First-principles data

Compound; System; Method; Remark; Solution energy (from the free gas, negative if bound) [eV]; Zero-point correction to the solution energy [eV]
amorphous MgAl2O4; one H2O molecule, at one cell's lowest site, centred 2.18 Å from the nearest atom of the undisturbed glass, closest contact H to O 1.65 Å; r²SCAN+rVV10; "not checked against measurements; a learned potential made the glass; bonds of the glass change; for the intact gas, which may also react with the glass"; -0.70; 0.13